Crystal  Space group  Theory  Remark  ΔEf [eV atom⁻¹]
Ca2Zr2S3O3  Fmm2  GAM  doubtful: it includes the strain energy of another functional's geometry  -2.06